Simulation summary

Q: What does DFT-PBE give for Pb3LaTa3O12 (R3m) (-1% uniaxial strain along [0001])?
A: The calculated band gap is 3.03 eV.